| compound | symmetry | functional | plasma energy ħω_p [eV] | root-mean-square Fermi velocity [×10⁵ m/s] | electrical resistivity times electron MFP [×10⁻¹⁶ Ω m²] | minimum plasma frequency [eV] | largest principal plasma frequency [eV] | ρλ product along the best axis [×10⁻¹⁶ Ω m²] |
|---|---|---|---|---|---|---|---|---|
| Al3Ca2MgPt2 | Cm, monoclinic | r2SCAN meta-GGA | 4.16 | 5.57 | 16.9 | 3.10 | 4.90 | 12.3 |